DFT results

| Crystal | System | Functional | Remark | Result |
|---|---|---|---|---|
| EtSH adsorbed on Ru(0001), with a quarter layer of O in hcp hollows (2×2) | coverage 0.99 × 10¹⁴ cm⁻², molecular state | r²SCAN+rVV10 | - | deformation energy of the surface 0.06 eV; deformation energy of the adsorbate 0.05 eV; interaction energy of the deformed adsorbate and surface -1.82 eV; nonlocal dispersion term of the adsorption energy -0.43 eV |
| unsupported 6-cation-layer HfO2 (001) slab cleaved from the monoclinic P21/c phase | with 2 NH in place of 2 O per face in a 26 Å² surface unit cell | r²SCAN+rVV10 | not checked against measurements; sensitive to the arrangement of H; the k-mesh can miss a band edge | ionisation energy (mean of both faces) 5.52 eV; electron affinity (mean of both faces) 1.88 eV; calculated band gap (counting any surface states) 3.63 eV |